Formula & System & Method & Remark & ΔG⦵ at 25 °C [kJ/mol] \\
\hline
aqueous conversion of [Ru(C4H3O6)(H2O)3] (octahedral, doublet, ligand bound by 1 alcohol O and 2 carboxyl O, protonated at alcohol O) to [Ru(C4H4O6)(OH)(H2O)3] (octahedral, doublet, ligand bound by 1 alcohol O and 1 carboxyl O, protonated at alcohol O and carboxyl O) & balanced by liquid water; ligand, in any protonation state: L-tartrate & LC-ωPBE-D3(BJ)/SMD//B3LYP-D4 with no outer waters & not checked against measurements & 28.4 \\
aqueous conversion of C6H8NO6⁻ (singlet, protonated at amine N and carboxyl O) to C6H8NO6⁻ (singlet, closed by a hydrogen bond from an acidic OH to another of its oxygens, protonated at carboxyl O ×2) & ligand, in any protonation state: nitrilotriacetate & PBE0-D3(BJ)/SMD//B3LYP-D4 with no outer waters & not checked against measurements & -8.7 \\
the aqueous conversion of [V(H2O)6]³⁺ (octahedral, triplet) to [V(H2O)7]³⁺ (capped octahedral, triplet) & balanced by liquid water & PBE0-D3(BJ)/SMD//B3LYP-D4 with no outer waters & not checked against measurements & 37.1 \\
aqueous conversion of [ZnF(OH)(H2O)3] (trigonal bipyramidal, singlet) to [ZnF(OH)(H2O)2] (tetrahedral, singlet) & balanced with H2O(l) & PBE0-D3(BJ)/SMD//B3LYP-D4 with no outer waters & not checked against measurements & -8.1 \\
aqueous conversion of [SiO(H2SiO4)(H3SiO4)(OH)]²⁻ (tetrahedral, singlet, ligand bound by 2 O, protonated at O ×5) to [Si(H2SiO4)2(OH)2]²⁻ (tetrahedral, singlet, ligand bound by 2 O, protonated at O ×4) & balanced by liquid water; ligand, in any protonation state: silicate & ωB97M-V/SMD//B3LYP-D4 with no outer waters & not checked against measurements & 9.2 \\
aqueous conversion of [Cu(S2O3)(H2O)3]⁻ (roughly seesaw, singlet, ligand bound by 1 S) to [Cu(S2O3)(H2O)]⁻ (linear, singlet, ligand bound by 1 S) & balanced by liquid water; ligand, in any protonation state: thiosulfate & PBE0-D3(BJ)/SMD//B3LYP-D4 with no outer waters & not checked against measurements & -4.8 \\
aqueous conversion of [Ga(C2H5O7P2)(OH)(H2O)2]⁻ (trigonal bipyramidal, singlet, ligand bound by 2 phosphoryl O, protonated at alcohol O and phosphoryl O) to [Ga(C2H6O7P2)(OH)2(H2O)]⁻ (trigonal bipyramidal, singlet, ligand bound by 2 phosphoryl O, protonated at alcohol O and phosphoryl O ×2) & balanced by liquid water; ligand, in any protonation state: 1-hydroxyethane-1,1-diphosphonate & ωB97M-V/SMD//B3LYP-D4 with 12 explicit outer waters and a learned potential's vibrations & not checked against measurements; unsure by about 10 kJ/mol & 3.0 \\
aqueous conversion of [Mg(C2H6O7P2)(H2O)4] (octahedral, singlet, ligand bound by 2 phosphoryl O, protonated at alcohol O and phosphoryl O ×2) to [Mg(C2H6O7P2)(H2O)5] (octahedral, singlet, ligand bound by 1 phosphoryl O, protonated at alcohol O and phosphoryl O ×2) & balanced by liquid water; ligand, in any protonation state: 1-hydroxyethane-1,1-diphosphonate & PBE0-D3(BJ)/SMD//B3LYP-D4 with no outer waters & not checked against measurements & 1.6 \\
aqueous conversion of [Cu(C2H8N2)(H2O)]⁺ (distorted trigonal planar, singlet, ligand bound by 2 amine N) to [Cu(C2H8N2)(H2O)2]⁺ (T-shaped, singlet, ligand bound by 1 amine N) & balanced by liquid water; ligand, in any protonation state: ethylenediamine & LC-ωPBE-D3(BJ)/SMD//B3LYP-D4 with no outer waters & not checked against measurements & 31.3 \\
reaction [MoO$_{2}$Cl$_{2}$(H$_{2}$O)$_{2}$] (distorted octahedral, S = 0) → [MoO$_{2}$Cl$_{2}$(H$_{2}$O)] (trigonal bipyramidal, S = 0) in water & balanced with H2O(l) & r2SCAN-D4/SMD//B3LYP-D4 with no outer waters & not checked against measurements & 20.5 \\
aqueous conversion of [LaF3(H2O)5] (distorted dodecahedral, singlet) to [LaF3(H2O)3] (octahedral, singlet) & balanced with H2O(l) & r2SCAN-D4/SMD//B3LYP-D4 with no outer waters & not checked against measurements & -6.0 \\
aqueous conversion of [NbO(C2H6O7P2)(OH)(H2O)2] (distorted octahedral, singlet, ligand bound by 2 phosphoryl O, protonated at alcohol O and phosphoryl O ×2) to [NbO(C2H6O7P2)(OH)(H2O)] (octahedral, singlet, ligand bound by 1 alcohol OH and 2 phosphoryl O, protonated at coordinated alcohol O and phosphoryl O ×2) & balanced by liquid water; ligand, in any protonation state: 1-hydroxyethane-1,1-diphosphonate & ωB97M-V/SMD//B3LYP-D4 with no outer waters & not checked against measurements & 9.5 \\
aqueous conversion of [Co(CO3)(H2O)4] (distorted octahedral, quartet, ligand bound by 2 O) to [Co(CO3)(H2O)3] (trigonal bipyramidal, quartet, ligand bound by 2 O) & balanced by liquid water; ligand, in any protonation state: carbonate & ωB97M-V/SMD//B3LYP-D4 with no outer waters & not checked against measurements & 12.1 \\
aqueous conversion of [Cu(NH2OH)2(H2O)]⁺ (T-shaped, singlet, ligand bound by 2 amine N, protonated at O on N ×2) to [Cu(NH2OH)2]⁺ (linear, singlet, ligand bound by 2 amine N, protonated at O on N ×2) & balanced by liquid water; ligand, in any protonation state: hydroxylamine & PBE0-D3(BJ)/SMD//B3LYP-D4 with no outer waters & not checked against measurements & 4.7 \\
aqueous conversion of [Cu(C3H6NO2)(H2O)] (T-shaped, singlet, ligand bound by 1 amine N and 1 carboxyl O) to [Cu(C3H6NO2)(H2O)2] (T-shaped, singlet, ligand bound by 1 amine N) & balanced by liquid water; ligand, in any protonation state: β-alaninate & PBE0-D3(BJ)/SMD//B3LYP-D4 with no outer waters & not checked against measurements & 11.7 \\
aqueous conversion of [Ce(OH)3(H2O)4]⁺ (pentagonal bipyramidal, singlet) to [Ce(OH)3(H2O)3]⁺ (octahedral, singlet) & balanced with H2O(l) & ωB97M-V/SMD//B3LYP-D4 with no outer waters & not checked against measurements & -1.3 \\